First-principles data

At the HSE06 multiphonon capture (equal parabolas, linear coupling) plus radiative capture level, the Mg impurity in GaN shows a decimal logarithm of the coefficient of hole capture of -4.11 cm³/s.